A substitutional Ta impurity at the Ga site in alpha-gallium oxide (in the q = +2 charge state) was studied in r2SCAN, where its on-site spring constant k_min of tantalum in the most compliant direction equals 30.9 eV/Å², its on-site force constant of Ta along the intermediate principal axis equals 36.0 eV/Å² and its on-site spring constant k_max of tantalum in the direction of greatest stiffness equals 36.0 eV/Å².
Within r2SCAN, a substitutional Ta impurity at the Ge site in zincblende Ge0.5Si0.5 (ordered model, q = -1, spin moment 2 μ_B) is found to have a diagonal element of the isotropic on-site force-constant matrix of Ta of 16.0 eV/Å².
Within HSE06, Ta on Al's site in zinc-blende AlP (F-43m) (neutral, 2 unpaired electrons) is found to have a diagonal element of the isotropic on-site force-constant matrix of Ta of 16.2 eV/Å².
Within HSE06, a substitutional Ta atom in silicon (q = +1, Ta displaced from the lattice site after relaxation) (remark: from a small supercell, whose images affect the defect strongly) is found to have an on-site spring constant k_min of tantalum in the most compliant direction of 6.9 eV/Å², an on-site force constant of Ta along the intermediate principal axis of 19.8 eV/Å² and an on-site spring constant k_max of tantalum in the direction of greatest stiffness of 19.8 eV/Å².
Within PBEsol, Ta on C's site in 3C-SiC (F-43m) (charge +3, Ta relaxed off the site, like an interstitial beside a vacancy) is found to have an on-site spring constant k_min of tantalum in the most compliant direction of 26.0 eV/Å², an on-site force constant of Ta along the intermediate principal axis of 38.7 eV/Å² and an on-site spring constant k_max of tantalum in the direction of greatest stiffness of 38.7 eV/Å².
A substitutional Ta impurity at the Al site in alpha-alumina (R-3c) (in the q = +2 charge state) was studied in HSE06, where its on-site spring constant k_min of tantalum in the most compliant direction equals 36.1 eV/Å², its on-site force constant of Ta along the intermediate principal axis equals 42.6 eV/Å² and its on-site spring constant k_max of tantalum in the direction of greatest stiffness equals 42.6 eV/Å².
A substitutional Ta impurity at the Zn site in indium gallium zinc oxide (R3m) (ordered structure, +3 charge state) was studied in PBEsol (remark: its small supercell probably lowers the symmetry), where its on-site spring constant k_min of tantalum in the most compliant direction equals 36.7 eV/Å², its on-site force constant of Ta along the intermediate principal axis equals 46.0 eV/Å² and its on-site spring constant k_max of tantalum in the direction of greatest stiffness equals 46.1 eV/Å².
Interstitial Ta in wurtzite AlN (P63mc) (charge +5) was studied in PBEsol, where its on-site spring constant k_min of tantalum in the most compliant direction equals 33.6 eV/Å², its on-site force constant of Ta along the intermediate principal axis equals 33.6 eV/Å² and its on-site spring constant k_max of tantalum in the direction of greatest stiffness equals 38.0 eV/Å².